Simulation summary

Compound	System	Method	Remark	AEA [eV]	VDE of the anion [eV]
gaseous ZnEt(OtBu)	name: (tert-butoxo)(ethyl)zinc	r2SCAN-D4//ωB97X-D3(BJ)	not checked against measurements; the ion is at best metastable	-0.01	0.89